DFT results

Task: estimate the optB88-vdW//rev-vdW-DF2 result for the reaction Al(acac)* → Al* + acac* on Al-terminated NiAl(100) (acac: acetylacetonate) (remark: this method puts whole depositions too far uphill).
Answer: surface reaction energy ΔE, each adsorbate in its own cell -0.73 eV

Q: What does rev-vdW-DF2 give for an ordered monolayer of the thiol C12H23F3S (R-SH → RS* + ½ H2, R = 12,12,12-trifluorododecyl) on (111) face of bare platinum (4.28 molecules per nm², 2 per cell) (remark: not checked against measurements)?
A: The energy change per molecule on reaction of the gas with the uncoated surface (negative if energy is released) is -2.53 eV, the reaction energy per unit area relative to the uncoated surface and gas-phase molecules (negative = favorable) is -10.8 eV/nm² and the surface work function prior to functionalisation is 5.99 eV.

Q: What does transition-state theory on PBEsol give for a single Mn adatom on monolayer 1T-SnS2 (remark: the same calculation in r2SCAN+rVV10 missed its lab check on barriers; a closer site of lower spin may have been missed; the prefactor is assumed, and may be tenfold off)?
A: The per-path rate constant for hopping in the lowest-barrier direction at 25 °C is 1.3e-06 s⁻¹, the per-path rate constant for hopping in the lowest-barrier direction at 100 °C is 0.0093 s⁻¹, the per-path rate constant for hopping in the lowest-barrier direction at 250 °C is 250 s⁻¹ and the per-path rate constant for hopping in the lowest-barrier direction at 400 °C is 75000 s⁻¹.

Task: estimate the harmonic transition-state theory on rev-vdW-DF2 result for CH3CH(CH3)OH(ads) → CH3CH(CH2)OH(ads) + H(ads) on Mo(110) at a N(CH3)2 precoverage of 4.5 nm⁻² (1.12 nm² cell) (remark: this method missed its lab check on clean surfaces' barriers; the layer rearranges into a higher form than its reference, and a lower one may exist; may be too fast, as any rise to the separated fragments isn't counted).
Answer: log10 of the forward rate constant in s⁻¹ at 200 °C 1.4, log10 of the forward rate constant in s⁻¹ at 300 °C 2.9, log10 of the forward rate constant in s⁻¹ at 400 °C 4.1 and decadic logarithm of the reactive sticking coefficient at 300 °C in the absence of blocking by the layer -10.3

Q: What does r2SCAN+rVV10 give for a perovskite BaZrO3 supercell of 8 formula units with 1 Ba vacancy and 1 O vacancy (lowest arrangement found, stress-free, space group Amm2) (remark: not checked against measurements)?
A: The mean bond distance around Ba is 2.910 Å, the shortest Ba bond length is 2.762 Å, the ECoN(Ba) is 10.9, the largest barium shift from the ideal position is 0.17 Å, the mean bond distance around Zr is 2.088 Å and the shortest Zr bond length is 1.953 Å.

Q: What does transition-state theory on r2SCAN+rVV10 give for the reaction O-W(NtBu)2(NMe2)* + NH2 → O-W(NtBu)2(NMeCH2)* + NH3 (hydrogen abstraction by a radical; following O-H* + W(NtBu)2(NMe2)2 → O-W(NtBu)2(NMe2)* + HNMe2; the grafted W is bonded to one O of the surface) on (101) surface of α-cristobalite SiO2 with 4.9 Q³ silanols per nm² (1.63 nm² cell) (remark: not checked against measurements; depends by tenths of an eV on whether the radical is hydrogen-bonded; depends on whether the radical takes a hydrogen bond)?
A: The decadic logarithm of the rate of passage over the barrier (s⁻¹ per empty site) starting from gas at 1 Torr and 100 °C is 4.2, the decadic logarithm of the rate of passage over the barrier (s⁻¹ per empty site) starting from gas at 1 Torr and 200 °C is 4.1, the decadic logarithm of the rate of passage over the barrier (s⁻¹ per empty site) starting from gas at 1 Torr and 300 °C is 4.1, the decadic logarithm of the rate of passage over the barrier (s⁻¹ per empty site) starting from gas at 1 Torr and 400 °C is 4.0, the lg(k/s⁻¹) for passage over the barrier from the adsorbed state at 100 °C is 10.8 and the lg(k/s⁻¹) for passage over the barrier from the adsorbed state at 200 °C is 11.1.

Q: What does r²SCAN give for a defect pair of phosphorus incorporated on the selenium sublattice and niobium incorporated on the tungsten sublattice in 2H-tungsten(IV) selenide [P63/mmc] (2H polytype, at the measured lattice, charge 0, atom: P with 2 W at 2.38 Å and 1 Nb at 2.43 Å, part of the defect)?
A: The P Bader charge q (ground state) is -0.61 e.

Task: estimate the r2SCAN ΔSCF result for the nearest metal to an H on metal at an O vacancy holding one H (charge -1; with two electrons trapped on metals) in non-crystalline Ga-Zn oxide of metal composition Ga:Zn = 2:1 (remark: not checked against measurements; a learned potential made the glass; some sites may ionize in a larger cell; some sites include a lasting rearrangement of the glass).
Answer: dispersion (1 s.d.) of gallium 2p core-level shifts among the 20 such sites occupied by gallium 0.36 eV

Q: What does r2SCAN molecular dynamics give for one impact of a neutral 25 eV Ar atom on hydroxylated monoclinic HfO2(-111), with 2.3 terminal OH, 2.3 bridging OH and 2.3 H2O per nm² (incident along the normal, aimed at a point 0.1 Å from the highest Hf atom, on a line that passes 1.78 Å from O 1.0 Å below the top and 0.10 Å from Hf 2.1 Å below the top, slab at 0 K, depths below the host's highest atom, negative above it) (remark: one trajectory, not a mean)?
A: The projectile depth after 1.2 fs is -2.30 Å, the projectile depth after 7.1 fs is -1.65 Å, the projectile depth after 13 fs is -1.01 Å, the projectile depth after 18.9 fs is -0.36 Å, the projectile depth after 26.2 fs is 0.35 Å and the projectile depth after 30.3 fs is 0.57 Å.

Task: estimate the PBEsol on r2SCAN+rVV10 geometries result for a free-standing (101) slab of tetragonal (P42/nmc) Hf0.5Zr0.5O2 with 6 cation layers (indexed on a 3.6 × 3.6 × 5.2 Å cell, Hf and Zr in alternate planes, bare, doped with 1 N for O and 1 F for O per 45 Å² cell, dopants in the middle layers) (remark: not checked against measurements; the doped film is only metastable).
Answer: N substitution energy, HF and NH3 consumed and H2O produced 1.777 eV per N and absolute difference in vacuum-level step between the doped and undoped films 0.13 eV

Q: What does r²SCAN give for interstitial carbon (C_i) diffusion in Ta4N3 [I4/mmm] (on the way C takes a site of N and pushes that atom out, at the highest saddle for diffusion within the (001) plane, C next to 5 Ta, host N displaced off the lattice sites) (remark: rough, from a coarse k-mesh)?
A: The V_rel is 8.2 Å^3.

Task: estimate the DD-PBE0 on HSE06 geometries result for B on Ga's site next to Cd on Ga's site in wurtzite GaN [P63mc] (charge 0, spin 1/2, about C1 symmetry, nucleus: Cd with 4 N at 2.14 to 2.35 Å, part of the defect, 2.35 Å from the atom with the most spin) (remark: the isotropic part lacks core polarization).
Answer: isotropic hyperfine parameter a(¹¹¹Cd) 346 MHz and b(¹¹¹Cd) [A∥ = a + 2b] -39.0 MHz

Task: estimate the HSE06 on r2SCAN geometries result for an In atom (bonded to 5 O; 2.81 Å from the defect) at interstitial H (charge -1; as a hydroxyl; nearest metals Zn at 2.6 Å, In at 2.8 Å, Ga at 2.8 Å, In at 2.8 Å and Zn at 2.9 Å) in amorphous In-Ga-Zn oxide (In:Ga:Zn = 3:1:2) (remark: such values missed their lab check, which had only other elements; a learned potential made the glass; it may ionize in a larger cell; metals trap two of the electrons, and in HSE06 such forms are almost never as stable as charge +1).
Answer: C_Q(¹¹⁵In) 136 MHz

Task: estimate the PBEsol+SOC + Landauer transport result for Ru at the symmetric Σ5 (310)[001] tilt GB in W (bcc) (substituting for W, 1.26 solute atoms per nm²) (remark: the same calculation in r2SCAN missed its lab check on pure metals' clean boundaries; may not be converged).
Answer: solute-induced increase in specific grain boundary resistance 0.020 fΩ m², area-normalized resistance 1.27 fΩ m², average probability of electron reflection 50.5 % and area-normalized Landauer conductance 0.3991 ×10¹⁵ S/m²

Q: What does r²SCAN give for an O atom (bonded to 1 In and 2 Ga; 3.27 Å from the defect) at an O vacancy with one H 2.6 Å away (charge -1; as H on metal; the missing O was bonded to 3 In; the metals nearest to the vacant site are In at 1.5 Å, In at 2.0 Å, In at 2.3 Å, Ga at 3.1 Å and Zn at 3.2 Å) in amorphous multicomponent oxide with In, Ga and Zn cations in a mole ratio of 2:3:1 (remark: not checked against measurements; a learned potential made the glass; metals trap two of the electrons, and in HSE06 such forms are almost never as stable as charge +1; without the cell's charged background, about 0.2 eV higher per unit of positive charge; with the core hole its sign may differ)?
A: The initial-state O 1s core-level binding energy shift relative to the O average in the defect-free film is 0.24 eV and the initial-state O 1s core-level binding energy shift relative to the same atom in the defect-free structure is 0.07 eV.

Q: What does HSE give for Li on Al's site next to Si on Al's site in wurtzite AlN [P63mc] (charge 0, spin 1/2, about C1 symmetry, nucleus: Si with 4 N at 1.71 to 1.80 Å, part of the defect, 3.78 Å from the atom with the most spin)?
A: The Voronoi spin population of the atom is 0.000 electrons.